Boltzmann equation in the hybrid HSE06 run on Sr₃InP₃ (No. 62) finished: proportion of lattice thermal conductivity due to interband phonon tunnelling at 300 K (Boltzmann transport, HSE06) = 10.07 %, lattice thermal conductivity anisotropy ratio κ_max/κ_min at 300 K (BTE, HSE06) = 2.36, lowest principal lattice thermal conductivity (LTC) at 300 K from an HSE06 phonon BTE calculation = 1.25 W/m·K, mean ratio of phonon linewidth to phonon frequency at 300 K from the Boltzmann equation with HSE06 force constants = 1.90 %, average lattice thermal conductivity at 300 K (HSE06) = 1.9 W/m·K
HSE run on Al₂GeTe (No. 122) finished: electronic contribution to the dielectric constant = 9.88, min ω_opt(Γ) = 76 1/cm, ω_max(Γ) with LO–TO splitting = 403 1/cm
r²SCAN run on Ti₂Si (No. 140) finished: ΔE_f = -0.71 eV per atom
HSE run on BaZnCl₄ (No. 60) finished: theoretical bandgap = 6.22 eV